InNi₂Pt₂Sc₂Zn (space group P4̄m2, #115)
functional: hybrid DFT (HSE06)
remark: doubtful: the cell and its end members may not have kept one structure
energy of mixing ΔE_mix (reference states: ScPtNiZn and ScPtNiIn, both in space group I4̄m2): 27.00 meV atom⁻¹